DFT results

DFT (PBEsol) run on CrB-type BV, -1.5% uniaxial strain along [010] finished: density of states N(E) averaged over approximately E_F ± 0.2 eV = 0.296 states/eV per atom, mean Fermi velocity ⟨v_F⟩ = 3.982 10⁵ m/s, strain energy E_s = 4.236 meV per atom, applied uniaxial stress (σ > 0 for tension) = -10.24 GPa
rSCAN run on fluorite-type O2Si (space group Fm-3m, No. 225) (remark: doubtful: it includes the strain energy of another functional's geometry) finished: structural energy difference relative to the Pa-3 form = 781.9 meV per atom
DFT (r2SCAN) run on hexagonal C2Fe3Ga (space group P63/mmc, No. 194) finished: elastic stiffness constant C13 = 139.5 GPa, elastic stiffness constant C33 = 321.2 GPa, elastic stiffness constant C44 = 76.83 GPa, max. atomic spin moment m_s = 2.199 Bohr magnetons, ν_VRH = 0.358, longitudinal sound velocity v_l (polycrystalline) = 6.288 km s⁻¹
SevenNet-0 (machine-learned potential) run on cubic LaO4Zn3 (space group Pm-3n, No. 223) finished: lowest ω_opt(Γ) (< 0 if imaginary) = 36.53 cm-1